DFT results

When interstitial B diffusion along the Σ5 (210)[001] symmetric tilt boundary of CsCl-type RuAl is calculated with DFT (r2SCAN) (remark: not checked against measurements), the segregation energy from the same defect in bulk RuAl (negative if bound) is -1.20 eV.

We ran HSE06-D3(BJ)//r2SCAN+rVV10 on the reaction In(CH3)2* → InCH3* + CH3* (decomposition of an adsorbed fragment; the group's CH3 moves to a surface Ga atom that is three or more bonds from its site, and its In atom bonds to a surface Ga atom that is bonded to its site) at two bonded surface atoms (Ga-CH3 and Sb-In(CH3)2) on otherwise clean GaSb(110) (1.58 nm² cell) (remark: not checked against measurements; the surface rearranged as it relaxed) and found that its reaction energy is 0.40 eV and its reaction energy (to the product, at the best site found) is -0.20 eV.